Compound  Space group  System  Functional  Remark  CBM effective mass [m₀]  measured
BiPO4  Cmcm  -  r²SCAN  -  0.57  -
Hf3SrBa2O9  Cmmm  -  vdW-DF-cx  -  0.46  -
chalcopyrite AlCuS2  -  -  GGA-PBE  -  0.21  electron mass 0.12 m_e (single crystal, exciton reflectivity analysis)
InSc2YN4  R-3m  biaxially strained by +2% in the (10-10) plane, cell otherwise fixed  GGA-PBEsol  doubtful  0.38  -
ordered Mg0.25Zn0.75S  Pm  -  vdW-DF-C09  -  0.19  -
Ga2InScO6  Cm  -  GGA-PBE  -  0.30  -
vacancy-ordered double perovskite SnRb2Br6  -  (001) plane strained biaxially by -1.5%  GGA-PBEsol  -  0.29  -
Mo3WSeTe7  P3m1  (0001) plane strained biaxially by -0.75%  rev-vdW-DF2  -  0.49  -
Pb2ZnO3  C2/m  -  GGA-PBEsol  -  0.72  -
cubic TaKO3  -  -  r²SCAN  -  0.42  electron mass 0.5 m_e (density-of-states, degenerate n-type, Schottky barrier tunnelling)
Y3BePS4  P-43m  -  GGA-PBE  -  1.10  -
ordered Al0.4Ga0.6P  R3m  -  GGA-PBE  -  0.38  -
Ruddlesden-Popper SnSr2O4  I4/mmm  (110) plane strained biaxially by -1.6%  GGA-PBEsol  -  0.36  -
Ti2SrBaO6  P4/mmm  biaxially strained by +1.5% in the (001) plane, cell otherwise fixed  DFT-LDA  -  0.55  -
ordered Ga0.8Al0.2P  Imm2  (001) plane strained biaxially by -1.2%  GGA-PBE  -  0.34  -
Cd4SSe2Te  Cm  -  DFT-LDA  -  0.06  -
ordered Hf0.75Zr0.25Se2  -  2D form, uniaxial strain ε_xx = +6%, x ∥ shortest lattice vector  GGA-PBEsol  -  0.35  -
SnSi5C6  P3m1  (0001) plane strained biaxially by +2.4%  PBE+D3  -  0.40  -
Al3P2As  Cm  on the lattice of Ga3P2As  GGA-PBEsol  doubtful  0.31  -
SrCaSn2O6  P4/mmm  -  PBE+U  -  0.19  -
SnZnO3  R3c  (0001) plane strained biaxially by +1%  GGA-PBE  -  0.17  -
TiZr3O6Se2  Pm  under 3 GPa  DFT-LDA  -  2.26  -
Sn3Se4S2  -  2D form, uniaxially strained in-plane by -2%, normal to a shortest lattice vector  GLLB-SC  -  0.35  -
GaLiAsCl  I212121  -  rSCAN  -  0.51  -